DFT results

Compound; Space group; Case; Functional; Superconducting temperature by anisotropic Eliashberg theory in r2SCAN, with any correction for spin-orbit coupling [K]
rhombohedral ZnAl intermetallic; R3̄m; -; anisotropic Eliashberg theory in r2SCAN; 0.5
Sc4ZrN5; Immm; -; anisotropic Eliashberg theory in r2SCAN; 0.4
orthorhombic ruthenium silicide Ru₂Si; Pnma; -; anisotropic Eliashberg theory in r2SCAN; 0.9
Ti2Mo3; R-3m; spin-orbit: if heavy; anisotropic Eliashberg theory in r2SCAN; 2.5
trigonal lithium yttrium copper germanide LiYCu₂Ge₂; P3̄m1; -; anisotropic Eliashberg theory in r2SCAN; 0.3
monoclinic scandium sulfide Sc₅S₂; C2/c; -; anisotropic Eliashberg theory in r2SCAN; 1.7
rhombohedral scandium sulfide Sc₄S₃; R3̄m; spin-orbit: if heavy; anisotropic Eliashberg theory in r2SCAN; 0.2
orthorhombic SrAgIn₄ intermetallic; Cmcm; -; anisotropic Eliashberg theory in r2SCAN; 0.7